Computed values

| formula | functional | remark | Allen–Feldman (AF) thermal conductivity at T = 300 K [W/m-K] | thermal diffusivity D at T = 300 K [mm²/s] |
|---|---|---|---|---|
| GeAsTeSe glass (atomic ratio Ge:As:Te:Se = 42:7:29:22) | r2SCAN+rVV10 | a learned potential made the glass; this method failed its lab check; its conductivities tend to be low | 0.161 | 0.119 |
| Ge₅Te₂Se₃ glass | r2SCAN+rVV10 | a learned potential made the glass; this method failed its lab check; its conductivities tend to be low | 0.183 | 0.130 |
| Hf–Al–La–O–N glass (27.8 at.% Hf, 6.8 at.% Al, 3 at.% La, 46.8 at.% O and 15.6 at.% N) | r2SCAN+rVV10 | a learned potential made the glass; this method failed its lab check; its conductivities tend to be low | 0.766 | 0.317 |
| Sn–Ga–W–O glass (20.7 at.% Sn, 8.7 at.% Ga, 4 at.% W and 66.6 at.% O) | r2SCAN+rVV10 | a learned potential made the glass; this method failed its lab check; its conductivities tend to be low | 0.710 | 0.300 |
| amorphous C42Si42N16 at 2.716 g/cm³ | r2SCAN+rVV10 | a learned potential made the glass; this method failed its lab check; its conductivities tend to be low | 1.28 | 0.630 |
| Si–Mg–Al–O glass (21.4 at.% Si, 12.2 at.% Mg, 4.6 at.% Al and 61.8 at.% O) | r2SCAN+rVV10 | a learned potential made the glass; this method failed its lab check; its conductivities tend to be low | 1.03 | 0.491 |
| Si–P–Al–O glass (19.4 at.% Si, 9.7 at.% P, 3.2 at.% Al and 67.7 at.% O) | r2SCAN+rVV10 | a learned potential made the glass; this method failed its lab check; its conductivities tend to be low | 0.851 | 0.501 |
| Al–Mg–O glass (30.9 at.% Al, 11.4 at.% Mg and 57.7 at.% O) | r2SCAN+rVV10 | a learned potential made the glass; this method failed its lab check; its conductivities tend to be low | 1.47 | 0.604 |
| Si–Bi–Hf–O glass (17.8 at.% Si, 13.9 at.% Bi, 3.9 at.% Hf and 64.3 at.% O) | r2SCAN+rVV10 | a learned potential made the glass; this method failed its lab check; its conductivities tend to be low | 0.511 | 0.258 |
| amorphous Hf71Ti14Al9Zr6 oxide | r2SCAN+rVV10 | a learned potential made the glass; this method failed its lab check; its conductivities tend to be low | 0.862 | 0.337 |
| glassy As13Te15Se41S31 (at.%) | r2SCAN+rVV10 | a learned potential made the glass; this method failed its lab check; its conductivities tend to be low | 0.133 | 0.102 |
| Si–P–K–O glass (18.8 at.% Si, 10.3 at.% P, 5.1 at.% K and 65.8 at.% O) | r2SCAN+rVV10 | a learned potential made the glass; the cells have voids; this method failed its lab check; its conductivities tend to be low | 0.636 | 0.383 |
| Al–Ca–Si–O glass (22.3 at.% Al, 10.5 at.% Ca, 7.7 at.% Si and 59.4 at.% O) | r2SCAN+rVV10 | a learned potential made the glass; this method failed its lab check; its conductivities tend to be low | 1.08 | 0.491 |
| GeSbTeSe glass (atomic ratio Ge:Sb:Te:Se = 15:12:26:47) | r2SCAN+rVV10 | a learned potential made the glass; this method failed its lab check; its conductivities tend to be low | 0.133 | 0.109 |
| SiBN:H glass (20 at.% Si, 29 at.% B, 21 at.% N and 30 at.% H, ρ = 1.978 g/cm³) | r2SCAN+rVV10 | a learned potential made the glass; this method failed its lab check; its conductivities tend to be low | 0.709 | 0.373 |
| InGeTeSe glass (atomic ratio In:Ge:Te:Se = 14:29:17:40) | r2SCAN+rVV10 | a learned potential made the glass; this method failed its lab check; its conductivities tend to be low | 0.170 | 0.125 |
| As₄SeS₅ glass | r2SCAN+rVV10 | a learned potential made the glass; this method failed its lab check; its conductivities tend to be low | 0.178 | 0.126 |
| amorphous Si37Sr37Al26 oxide | r2SCAN+rVV10 | a learned potential made the glass; this method failed its lab check; its conductivities tend to be low | 0.658 | 0.336 |
| GeSiS glass (atomic ratio Ge:Si:S = 40:23:37) | r2SCAN+rVV10 | a learned potential made the glass; this method failed its lab check; its conductivities tend to be low | 0.281 | 0.185 |
| amorphous Si43N27H21C9 at 2.401 g/cm³ | r2SCAN+rVV10 | a learned potential made the glass; this method failed its lab check; its conductivities tend to be low | 0.846 | 0.448 |
| Al–Hf–Ti–O glass (20.6 at.% Al, 14.3 at.% Hf, 1.8 at.% Ti and 63.2 at.% O) | r2SCAN+rVV10 | a learned potential made the glass; this method failed its lab check; its conductivities tend to be low | 0.927 | 0.368 |
| amorphous Al73Si16Zr11 oxide | r2SCAN+rVV10 | a learned potential made the glass; this method failed its lab check; its conductivities tend to be low | 1.17 | 0.507 |
| Hf–Y–La–O–N glass (28.4 at.% Hf, 6.7 at.% Y, 2.2 at.% La, 47.6 at.% O and 15 at.% N) | r2SCAN+rVV10 | a learned potential made the glass; this method failed its lab check; its conductivities tend to be low | 0.791 | 0.332 |
| B–Si–Zr–O glass (16.6 at.% B, 11.2 at.% Si, 8.3 at.% Zr and 63.9 at.% O) | r2SCAN+rVV10 | a learned potential made the glass; this method failed its lab check; its conductivities tend to be low | 0.639 | 0.340 |